DFT results

An O atom (bonded to 1 In and 3 Zn; 2.87 Å from the defect) at interstitial H (charge -1; as a hydroxyl; nearest metals Zn at 2.7 Å, Ga at 2.7 Å, Zn at 2.7 Å, In at 2.8 Å and In at 3.0 Å) in amorphous indium gallium zinc oxide with an atomic ratio of In:Ga:Zn = 4:2:3 was studied in r2SCAN meta-GGA (remark: such values missed their lab check; a learned potential made the glass; metals trap two of the electrons, and in HSE06 such forms are almost never as stable as charge +1; includes a lasting rearrangement of the glass), where its C_Q (e²qQ/h) of ¹⁷O equals 2.25 MHz and its asymmetry parameter η of the electric field gradient tensor equals 0.68.
Within r2SCAN meta-GGA, an O atom (bonded to 3 In and 1 Ga; 3.01 Å from the defect) at interstitial H (charge +1; as a hydroxyl; nearest metals Ga at 2.3 Å, In at 2.8 Å, In at 2.9 Å, In at 3.2 Å and In at 3.3 Å) in amorphous InGaZnO4 of low density (5.53 g/cm³) (remark: such values missed their lab check; a learned potential made the glass) is found to have a C_Q (e²qQ/h) of ¹⁷O of 2.82 MHz and an asymmetry parameter η of the electric field gradient tensor of 0.59.
An O atom (bonded to 4 Ga at 1.96 to 2.28 Å) in Ga2O3 in the amorphous state (pristine structure from quench run 1) was studied in r2SCAN with semicore states (remark: such values missed their lab check; a learned potential made the glass), where its C_Q (e²qQ/h) of ¹⁷O equals 2.53 MHz.
An O atom (bonded to 3 In and 1 Ga; 3.88 Å from the defect) at interstitial H (charge -1; as H on metal; nearest metals In at 1.9 Å, In at 1.9 Å, Ga at 2.5 Å, Ga at 2.6 Å and In at 3.2 Å) in non-crystalline In-Ga oxide of metal composition In:Ga = 2:1 was studied in LAK on r2SCAN geometries (remark: such values missed their lab check; a learned potential made the glass; usually not the lowest form at this charge; includes a lasting rearrangement of the glass), where its C_Q (e²qQ/h) of ¹⁷O equals 2.64 MHz.
Within HSE06 on r2SCAN geometries, an O atom (neighbours Ga at 1.78 Å (which has 4 O), In at 2.06 Å (5 O); 2.62 Å from the defect) at interstitial H (charge -1; as H on metal; nearest metals In at 1.8 Å, In at 1.9 Å, Ga at 2.7 Å, Ga at 3.2 Å and In at 3.4 Å) in amorphous indium gallium zinc oxide with an atomic ratio of In:Ga:Zn = 2:2:1 (remark: such values missed their lab check; a learned potential made the glass; usually not the lowest form at this charge) is found to have a C_Q (e²qQ/h) of ¹⁷O of 4.79 MHz and an asymmetry parameter η of the electric field gradient tensor of 0.62.
Within r2SCAN meta-GGA, an O atom (bonded to 1 In and 3 Zn; 2.61 Å from the defect) at an O vacancy holding one H (charge -1; as H on metal; the missing O was bonded to 4 In; nearest metals In at 1.9 Å, In at 2.1 Å, In at 2.3 Å, In at 2.6 Å and Zn at 3.1 Å) in non-crystalline In-Zn oxide of metal composition In:Zn = 1:1 (remark: such values missed their lab check; a learned potential made the glass; it may ionize in a larger cell; metals trap two of the electrons, and in HSE06 such forms are almost never as stable as charge +1; the sign means little, as η is near 1) is found to have a C_Q (e²qQ/h) of ¹⁷O of -2.04 MHz and an asymmetry parameter η of the electric field gradient tensor of 0.97.
Within HSE06 on r2SCAN geometries, an O atom (bonded to 2 In and 2 Zn; 3.17 Å from the defect) at an O vacancy holding one H (charge +1; as H on metal; the missing O was bonded to 1 In, 1 Ga and 1 Zn; nearest metals Ga at 1.6 Å, Zn at 2.0 Å, In at 2.4 Å, Zn at 3.5 Å and Zn at 3.7 Å) in amorphous indium gallium zinc oxide with an atomic ratio of In:Ga:Zn = 2:1:2 (remark: such values missed their lab check; a learned potential made the glass; the sign means little, as η is near 1) is found to have a C_Q (e²qQ/h) of ¹⁷O of 1.83 MHz.
An O atom (bonded to 2 In, 1 Ga and 1 Zn at 1.87 to 2.51 Å) in amorphous indium gallium zinc oxide with an atomic ratio of In:Ga:Zn = 5:1:3 (pristine structure from quench run 3) was studied in LAK on r2SCAN geometries (remark: such values missed their lab check; a learned potential made the glass), where its C_Q (e²qQ/h) of ¹⁷O equals -2.57 MHz.
Within HSE06 on r2SCAN geometries, an O atom (bonded to 1 In, 1 Ga and 2 Zn; 3.02 Å from the defect) at an O vacancy holding two H (charge +2; as one H on metal and a hydroxyl; the missing O was bonded to 1 In and 3 Zn; nearest metals Zn at 1.7 Å, Zn at 2.2 Å, Zn at 2.2 Å, In at 2.5 Å and Zn at 3.0 Å) in amorphous indium gallium zinc oxide with an atomic ratio of In:Ga:Zn = 2:1:3 (remark: such values missed their lab check; a learned potential made the glass) is found to have a C_Q (e²qQ/h) of ¹⁷O of 4.20 MHz.
Within r2SCAN meta-GGA, an O atom (bonded to 2 Ga and 1 Zn; 3.08 Å from the defect) at interstitial H (charge +1; as a hydroxyl; nearest metals Zn at 2.4 Å, In at 2.4 Å, Zn at 2.5 Å, Zn at 2.7 Å and Zn at 2.7 Å) in amorphous indium gallium zinc oxide with an atomic ratio of In:Ga:Zn = 1:3:2 (remark: such values missed their lab check; a learned potential made the glass) is found to have a C_Q (e²qQ/h) of ¹⁷O of 4.73 MHz and an asymmetry parameter η of the electric field gradient tensor of 0.14.
Within HSE06 on r2SCAN geometries, an O atom (bonded to 1 In and 2 Ga at 1.85 to 2.23 Å) in amorphous In-Ga oxide (In:Ga = 1:1) (defect-free, quenched sample 3) (remark: such values missed their lab check; a learned potential made the glass) is found to have a C_Q (e²qQ/h) of ¹⁷O of 6.31 MHz.
Within LAK on r2SCAN geometries, an O atom (bonded to 2 In and 1 Zn; 3.85 Å from the defect) at interstitial H (charge -1; as H on metal; nearest metals Zn at 1.8 Å, In at 1.9 Å, In at 2.8 Å, Zn at 3.1 Å and Ga at 3.3 Å) in amorphous indium gallium zinc oxide with an atomic ratio of In:Ga:Zn = 3:1:2 (remark: such values missed their lab check; a learned potential made the glass; usually not the lowest form at this charge) is found to have a C_Q (e²qQ/h) of ¹⁷O of 3.79 MHz.